With r²SCAN+rVV10//rev-vdW-DF2, we obtain for the CHCHCHC* + O* → CCHCHC* + OH* step on the (111) surface of Rh (remark: not checked against measurements; the slab's lower magnetic state isn't used) a ΔE of reaction with adsorbates at infinite separation of -0.03 eV.